First-principles data

Q: What does HSE06+D3(BJ)-ATM give for a 2D sheet of Hf1 Se2?
A: The calculated largest energy gap near the Fermi level is 1.145 eV and the calculated highest occupied to lowest unoccupied eigenvalue gap is 1.145 eV.

In experiments on WO3 (hexagonal, P6/mmm), the optical gap is 3.17 eV (nanostructure, hydrothermal nanosheet film grown with 20% ethanol, UV-Vis Tauc plot).
Task: estimate the PBE0 result for hexagonal WO3 (No. 191).
Answer: calculated largest energy gap near the Fermi level 2.458 eV and calculated highest occupied to lowest unoccupied eigenvalue gap 2.458 eV

Task: estimate the DFT-PBEsol result for a neutral In-on-Al antisite in InAlO3 (R32) (40-atom cell).
Answer: calculated largest energy gap near the Fermi level 2.170 eV and calculated highest occupied to lowest unoccupied eigenvalue gap 2.170 eV

When SiO2 (quartz, P3121) is measured, the band gap is 9.0 eV (approximate).
Q: What does rSCAN give for orthorhombic tridymite (SiO2) (C2221)?
A: The calculated largest energy gap near the Fermi level is 6.202 eV and the calculated highest occupied to lowest unoccupied eigenvalue gap is 6.202 eV.

Task: estimate the PBE+D3(BJ) result for a neutral Mo-on-W antisite in WMoS3Se (P3m1) (24-atom cell).
Answer: calculated largest energy gap near the Fermi level 0.739 eV and calculated highest occupied to lowest unoccupied eigenvalue gap 0.739 eV

Q: What does optB88-vdW give for ordered LiTa0.5Nb0.5O3 (No. 146)?
A: The calculated largest energy gap near the Fermi level is 3.441 eV and the calculated highest occupied to lowest unoccupied eigenvalue gap is 3.441 eV.

Task: estimate the DFT-HSE06 result for GeSi5N8 (Pm).
Answer: calculated largest energy gap near the Fermi level 5.418 eV and calculated highest occupied to lowest unoccupied eigenvalue gap 5.418 eV

Task: estimate the DFT-PBEsol result for an In atom occupying a Cd lattice site (In_Cd) (site 3 of 5) in ordered CdS0.8Se0.2 (No. 8) (1 out of 15).
Answer: calculated largest energy gap near the Fermi level 0.783 eV and calculated highest occupied to lowest unoccupied eigenvalue gap 0.000 eV

Q: What does DFT-PBE give for an I atom occupying a S lattice site (I_S) (next to 2 Cd and 2 Zn) in Cd2 S3 Zn1 (No. 44) (1 out of 15)?
A: The calculated largest energy gap near the Fermi level is 1.184 eV and the calculated highest occupied to lowest unoccupied eigenvalue gap is 0.000 eV.

Q: What does HSEsol give for a S atom occupying a Se lattice site (S_Se) in ordered GaTe0.75Se0.25 (No. 156) (1 out of 4)?
A: The calculated largest energy gap near the Fermi level is 0.721 eV and the calculated highest occupied to lowest unoccupied eigenvalue gap is 0.721 eV.

Task: estimate the HSE06@PBE result for ordered In0.75Ga0.25Se0.75S0.25 (No. 156).
Answer: calculated largest energy gap near the Fermi level 1.038 eV and calculated highest occupied to lowest unoccupied eigenvalue gap 1.038 eV

Task: estimate the WC result for In substituting for Mg (site 2 of 2) in CdMg2ZnTe4 (Cm) (25% In).
Answer: calculated largest energy gap near the Fermi level 0.594 eV and calculated highest occupied to lowest unoccupied eigenvalue gap 0.000 eV

Measurements on undoped CaF2 (Fm-3m) find a band gap of 12.1 eV (bulk).
Task: estimate the revPBE result for neutral interstitial O (O_i) in cubic CaF2 (24 atoms per supercell) (remark: doubtful).
Answer: calculated largest energy gap near the Fermi level 3.556 eV

Task: estimate the DFT-HSE06 result for a Ge atom occupying an Al lattice site (Ge_Al) (3-fold site) in Al2 C1 S1 (No. 160) (7.14% Ge-doped).
Answer: calculated largest energy gap near the Fermi level 1.560 eV and calculated highest occupied to lowest unoccupied eigenvalue gap 0.000 eV

Measurements on Zn3P2 (P42/nmc) find a band gap of 1.5 eV (300 K, direct).
Q: What does DFT-PBEsol give for α-Zn3P2 (P42/nmc)?
A: The calculated largest energy gap near the Fermi level is 0.247 eV and the calculated highest occupied to lowest unoccupied eigenvalue gap is 0.247 eV.

Q: What does DFT-PBE give for a neutral O vacancy (V_O) (site 3 of 4) in ordered ZrGe0.5Si0.5O4 (No. 35) (24 atoms per supercell)?
A: The calculated largest energy gap near the Fermi level is 2.524 eV and the calculated highest occupied to lowest unoccupied eigenvalue gap is 2.524 eV.